Computed values

We ran AM05 on hexagonal ZrGaSi (P-6m2) and found that its atomic volume is 16.8 Å³/atom.
We ran r2SCAN+D3(BJ) on triclinic YVS4 (P-1) (remark: doubtful) and found that its electron effective mass m* is 2.00 m₀.
We ran HSE06 on RuNi2Al3 (P-3m1) and found that its computed E_gap is 0.00 eV.
We ran MACE-MPA-0 (machine-learned potential) on orthorhombic BiAuOSe (Cmme) (remark: without LO-TO splitting) and found that its maximum zone-center phonon frequency (no LO-TO splitting) is 391 cm^-1.